With r²SCAN+rVV10, we obtain for the reaction SiHCl3(g) → SiCl3* + H* (dissociative adsorption; SiCl3 goes to the Sn atom and H to the Ge atom) at the two atoms of one dimer (bare Ge and bare Sn) on otherwise hydrogen-terminated Ge(001) 2x1 surface (A = 2.56 nm² per surface cell) a formed Si-Sn bond length in the final state (FS) of 2.57 Å and a formed H-Ge bond length in the final state (FS) of 1.54 Å.